NbW2Mo (Pm), +0.75% uniaxial strain along [100] by r²SCAN => volume 16.3 Å³/atom